Computed values

1. β-Ga2O3 (space group C2/m), Be on Ga's site next to Zn on Ga's site, charge -1, at a 4-fold site of Ga and a 6-fold site of Ga, C1 symmetry: RPBE at r2SCAN's lattice interatomic distance d_Be–O from the defect Be, averaged over 2 adjacent O atoms 1.641 angstrom